First-principles data

crystal	space group	method	result
PuNi4Cd	F-43m, No. 216	r2SCAN	principal EFG component V_zz at the Ni site -3.30 ×10²¹ V/m²; asymmetry parameter of the electric field gradient at Ni 0.00; magnitude of the Ni quadrupole coupling constant 12.9 MHz; highest-frequency Ni NQR line 6.47 MHz; principal EFG component V_zz at the Cd site -1.07 ×10²¹ V/m²; asymmetry parameter of the electric field gradient at Cd 0.00
AcTi4S8	R-3m, No. 166	HSE06	magnitude of the largest Ti magnetic moment within atomic spheres 0.64 μB
LaPd2Au3	Imm2, No. 44	r2SCAN	principal EFG component V_zz at the La site 0.38 ×10²¹ V/m²; magnitude of the La quadrupole coupling constant 1.87 MHz; highest-frequency La NQR line 0.397 MHz
Fe2RhPt6	C2/m	r2SCAN	asymmetry parameter of the electric field gradient at Rh 0.11